Simulation summary

* Li3PaO4 (I4/mmm): HSE06 hybrid DFT calculated least direct gap 5.23 eV, density 6.18 g/cm³, energy above competing phases -11 meV/atom
* Zn4Te3S (P-43m): HSE06 hybrid DFT calculated band gap 2.02 eV
* BaNi2P2 (I4/mmm): r2SCAN meta-GGA spread of the superconducting gap over the Fermi surface in r2SCAN, with any correction for spin-orbit coupling 50 %, London penetration depth without defects in r2SCAN, with any correction for spin-orbit coupling 51 nm, coherence length without defects in r2SCAN, with any correction for spin-orbit coupling 124 nm, product of λ and the phonons' mean square energy in r2SCAN, with any correction for spin-orbit coupling 283 meV², logarithmic mean energy of the phonons that couple 15.3 meV
* Ca2AlSi3 (Imm2): phonons alone in r²SCAN, at 300 K mean free path of electrons at 300 K in r2SCAN, with any correction for spin-orbit coupling 6.1 nm, phonon-limited resistivity at 300 K 37.19 μΩ cm
* Li2Cu3 (P-1), (010) surface: r2SCAN meta-GGA surface energy 0.98 J/m2
* La2Zn3Al6 (P-62m): r2SCAN meta-GGA width of the hyperbolic range of photon energy 0.00 eV, chroma C* 2, lightness L* 83, redness a* 2, yellowness b* -1, least plasma energy over polarisations 2.90 eV
* Ni3Sn4 (C2/m): r2SCAN meta-GGA density 8.71 g/cm³, energy above competing phases 7 meV/atom, cohesive energy 4.03 eV/atom, states at Fermi level 0.39 per eV per atom; vs experiment: density 8.65 g/cm³ (298 K)
* C2H5N3S2 (P2_1): r²SCAN+rVV10 volume 10.8 Å³/atom
* LaPd2Al3 (P6/mmm): r2SCAN meta-GGA coherence length without defects in r2SCAN 1301 nm, London penetration depth without defects in r2SCAN 42 nm, product of λ and the phonons' mean square energy in r2SCAN 169 meV², logarithmic mean energy of the phonons that couple in r2SCAN 15.8 meV
* Ba3NF3 (P2_1/m): r2SCAN meta-GGA energy of formation -2.88 eV/atom
* Heusler LiNi2Ge (Fm-3m): r2SCAN meta-GGA net moment 0.00 μB/atom
* InSnBr3 (R3c): HSE06 hybrid DFT complexity factor of the electrons in HSE06 0.9, electron mass in HSE06, in the lightest direction 0.76 mₑ, electron mass in HSE06, in the heaviest direction 0.98 mₑ, least vertical distance from the electrons' band to the next, near its edge, in HSE06 0.27 eV, assured complexity factor of the electrons in HSE06 0.9, assured density-of-states mass of the electrons in HSE06 0.85 mₑ
* Zr2GaC (P6_3/mmc): r²SCAN, from the Fermi surface mean plasma frequency 3.92 eV
* BaLu2O4 (Cmcm): r2SCAN meta-GGA lattice thermal conductivity in its best direction at 300 K by the Boltzmann equation in r2SCAN 10.08 W/(m K)
* Na2Te (Fm-3m), (111) facet: r2SCAN meta-GGA ionization energy 4.30 eV
* Ge3Te4 (R3m): r2SCAN meta-GGA volume 31.3 Å³/atom